Calculated properties

Crystal  Case  Method  Remark  ΔE_sub [eV]
3R-silver indium oxide  Ca_Ag, 1 in 7  HSE06  doubtful: it includes the strain energy of another functional's geometry  -2.77